Ta atom occupying an Ti site in amorphous Ti₃₈B₂₅N₃₇, mean over sites by PBEsol on r2SCAN geometries (remark: not checked against measurements; a learned potential made the glass) => energy of substitution with Ta and Ti chemical potentials taken from the bulk elements 1.09 eV
the reaction 5 MoBr4(g) + 29/3 SiH3CH3(g) → Mo5Si3(s) + 20/3 SiBr3CH3(g) + 13 H2(g) + 3 CH4(g) by RPBE//rev-vdW-DF2 (remark: this method missed its lab check, putting depositions too far uphill) => electronic contribution to the reaction energy -13.42 eV, ΔG at 200 °C with each gas at 1 bar -16.30 eV, ΔG at 300 °C with each gas at 1 bar -16.85 eV, ΔG at 400 °C with each gas at 1 bar -17.41 eV
orthorhombic TiSi (titanium silicide) (Pnma, no. 62), dissolved Rh, rich limits set by the pure elements or spontaneous vacancies, ignoring other compounds by PBEsol on r2SCAN geometries (remark: not checked against measurements) => equilibrium activation energy for diffusion by the interstitial mechanism, relative to its most stable site (Ti-rich limit) 4.62 eV, equilibrium activation energy for diffusion by the interstitial mechanism, relative to its most stable site (Si-rich limit) 4.44 eV
amorphous In-Zn-O with In:Zn = 5:1, Zn atom (bonded to 4 O; 2.30 Å from the defect) at two interstitial H from a split H2 (charge 0; as one H on metal and a hydroxyl; the metals nearest to either H are In at 1.8 Å, Zn at 2.3 Å, Zn at 2.4 Å, In at 2.8 Å and In at 2.8 Å) by LAK on r2SCAN geometries (remark: such values missed their lab check; a learned potential made the glass) => C_Q(⁶⁷Zn) 23.5 MHz
dissociation of adsorbed Si₂H₆ into adsorbed SiH₃SiH₂ and H on F-precovered Mo(110) (7.1 F atoms per nm²), 1.12 nm² cell by rev-vdW-DF2 (remark: not checked against measurements; the layer rearranges into a higher form than its reference, and a lower one may exist; an adsorbate has partly split; an adsorbed state may be short-lived; it may split as it lands) => ΔEr (each adsorbed species calculated separately) -0.05 eV
m-HfO₂, O-site As, on the 4e site with 3 Hf + 1 O neighbours at a mean 2.19 Å by r²SCAN => nearest-neighbour As–Hf distance, charge state -3 2.43 Å, off-center displacement of As (charge state -3) 1.28 Å
α-cristobalite SiO2(101) with 4.9 NH2 per nm², etch step (*O)3Si(NH2) + HCl(g) → (*O)2SiCl(NH2) + *OH (HCl breaking the Si-O back bond), 1.63 nm² cell by r2SCAN+rVV10 (remark: the surface is metastable, as it has a lower form) => change in outward dipole moment per cell from the initial surface to the adsorbed products -0.39 e Å
3C-SiC, Al–C complex (Al_Si–C_Si), in its lowest form at each charge by r²SCAN (remark: not checked against measurements) => (-1/0) level relative to the valence band maximum 0.23 eV, d(ET − EV)/dp, 0/-1 level 1 meV/GPa, pressure coefficient of the (0/-1) transition level relative to the conduction band, as depth below the CBM -4 meV/GPa
the reaction Rh(MeCp)(chd)* → Rh(MeCp)* + chd* on Rh(211) precovered with 1.7 (MeCp) per nm², 1.78 nm² cell, chd: 1,3-cyclohexadiene by harmonic transition-state theory on RPBE//rev-vdW-DF2 (remark: an adsorbed state may be short-lived; the layer has a lower arrangement that the search missed; DFT didn't follow the whole path; may be too fast, as any rise to the separated fragments isn't counted; the reactant is unbound in this method, so this means little) => log10 of the rate constant of the forward reaction in s⁻¹ at 200 °C -10.6, log10 of the rate constant of the forward reaction in s⁻¹ at 300 °C -6.5, log10 of the rate constant of the forward reaction in s⁻¹ at 400 °C -3.7
wurtzite BeO with Zn on 33.3% of the cation sites, stress-free, one quasi-random Be32Zn16O48 cell by HSE06 on r2SCAN+rVV10 geometries (remark: this method missed its lab check) => computed Eg (counting any defect levels) 5.28 eV
amorphous In-Ga oxide (In:Ga = 1:2), O atom (bonded to 2 In and 2 Ga; 3.92 Å from the defect) at interstitial H (charge -1; as a hydroxyl; nearest metals Ga at 2.4 Å, In at 2.8 Å, Ga at 2.9 Å, Ga at 3.1 Å and Ga at 3.4 Å) by HSE06 on r2SCAN geometries (remark: such values missed their lab check; a learned potential made the glass; metals trap two of the electrons, and in HSE06 such forms are almost never as stable as charge +1) => oxygen-17 quadrupolar coupling C_Q 1.85 MHz
free monolayer of h-BN, one impact of a neutral 35 eV Ar atom, incident along the normal, on a line that passes 0.71 Å from B at the top and 0.73 Å from N at the top, slab at 0 K, depths below the host's highest atom, negative above it by r2SCAN molecular dynamics (remark: one trajectory, not a mean) => projectile depth at 64.5 fs -0.52 Å, projectile depth at 105 fs -0.92 Å, projectile depth at 141.1 fs -1.44 Å, projectile depth at 176 fs -2.01 Å, projectile depth at 208 fs -2.56 Å
parallel bilayer of CdCl2 on GaSe midway between AbbA BcA and AbbA CaB stacking, sites lettered from the bottom, anions in capitals, strained to a common lattice by optB86b-vdW (remark: not checked against measurements) => electrostatic potential step Δφ across the slab (vacuum above minus below) 39.7 mV
orthorhombic Si₂CN₄ (Aea2, no. 41), C-site Ti by DD-RSH-CAM (remark: less sure for a partly filled d or f shell; the carriers may be the host's own; a charge may not be stable; this method missed its lab check) => (-4/-3) level relative to the valence band maximum 6.95 eV, (-4/-3) level's depth below the conduction band minimum 0.51 eV
zinc-blende ZnS (F-43m), interstitial Au, with the pure elements as reservoirs by r2SCAN with HSE06 band edges (remark: a lower state may be missing; not checked against measurements) => defect formation energy at mid-gap 2.61 eV, defect charge state q (EF at midgap) 1 e
V_P near the interface of Al₂O₃ with the In-terminated (001) face of InP, 7.9 Å into the InP from interface 2, the lower cation-terminated (001) face of InP against Al2O3, at a site bonded to 4 In by HISS (remark: one site in one model; the same calculation in HSE06 missed its lab check) => defect effective U parameter centered on charge state +2 -0.25 eV, defect effective U parameter centered on charge state +1 0.99 eV, defect effective U parameter centered on charge state 0 -0.18 eV
the reaction H2O2* → 2 OH* on Ir(111) precovered with 1.9 (MeCp) per nm², 1.61 nm² cell by r2SCAN+rVV10//rev-vdW-DF2 (remark: not checked against measurements) => ΔEr (each adsorbed species calculated separately) -2.73 eV
pristine Nb(110), ordered monolayer of the carboxylic acid C9H18O2 (R-COOH → RCOO* + ½ H2, R = octyl), 3.72 molecules per nm², 2 per cell by r2SCAN+rVV10 on rev-vdW-DF2 geometries (remark: this kind of calculation missed its lab check; such changes were mostly too negative; a carboxylate has bent over, and binds through its carbon too) => ΔΦ -1.17 eV
amorphous In-Zn-O with In:Zn = 1:3, Zn atom (bonded to 4 O; 3.31 Å from the defect) at an O vacancy (charge +2; the missing O was bonded to 1 In and 4 Zn; nearest metals Zn at 2.0 Å, Zn at 2.1 Å, Zn at 2.3 Å, In at 2.4 Å and Zn at 3.0 Å) by LAK on r2SCAN geometries (remark: such values missed their lab check; a learned potential made the glass; includes a lasting rearrangement of the glass) => C_Q(⁶⁷Zn) 14.0 MHz
hydrogen–oxygen-vacancy complex in the vicinity of the Si(001)–Si₄O₅N₂ interface, 0.6 Å into the amorphous Si4O5N2 from interface 1 by HSE (remark: one site in one model) => M_tot (spin) for charge state 0 1 μB, length of the shortest bond formed by the H atom, with Si, charge state 0 1.470 Å, Q(H) from IAO analysis, charge state 0 -0.18 e, Hirshfeld spin moment of the Si atom carrying the most spin, charge state 0 0.51 μB
*CH₃C(O)CHC(CH₂)O → *CH₃CCHC(CH₂)O + *O on NiAl(100) (Al-terminated) by r2SCAN+rVV10//rev-vdW-DF2 (remark: not checked against measurements) => ΔEr (each adsorbed species calculated separately) -0.28 eV
Al3Hf (I4/mmm), free-standing 1.88 nm thick (112) film, D022 structure, 8 atomic layers, 300 K, current along [1-10] by PBEsol + non-self-consistent spin-orbit coupling on rescaled r2SCAN geometries (remark: not checked against measurements) => ballistic-limit G/W (chemical potential shift Δμ = -0.2 eV) 7.39 G₀/nm, ballistic-limit G/W (chemical potential shift Δμ = -0.1 eV) 6.60 G₀/nm, ballistic-limit G/W (chemical potential shift Δμ = +0.1 eV) 6.83 G₀/nm, ballistic-limit G/W (chemical potential shift Δμ = +0.2 eV) 6.45 G₀/nm
beta-Ga2O3 (C2/m), Ca on Ga's site next to Zr on Ga's site, charge +1, spin 1/2, on the Ga site with 6 O at a mean 2.00 Å and the Ga site with 6 O at a mean 2.00 Å, about C1 symmetry, nucleus: Ca with 6 O at 2.15 to 2.31 Å, part of the defect, 2.29 Å from the atom with the most spin by r2SCAN on HSE06 geometries => eQV_zz/h for ⁴³Ca -3.24 MHz, atomic spin population (Voronoi partitioning) -0.003 electrons
amorphous ZrO₂ film on amorphous Al₂O₃, Al atom (bonded to 1 H at 1.64 Å and 4 O at 1.82 to 1.92 Å; bonded to the added H; 2.5 Å into the amorphous Al2O3 from the interface) at interstitial H (charge -1; 3.1 Å into the amorphous Al2O3 from the interface) in a stack by PBEsol ΔSCF on HSE06 geometries (remark: atoms' shifts narrowly missed their lab check; one small model of the interface; includes a wider rearrangement of the stack; the frozen core made Al's shifts 12% off in test molecules) => Al 2p chemical shift relative to the same atom in the absence of the defect -0.92 eV, Al 2p core-level shift in the initial-state approximation, with respect to the same atom in the absence of the defect -0.72 eV, core-hole screening contribution to the Al 2p shift with respect to the same atom in the absence of the defect -0.20 eV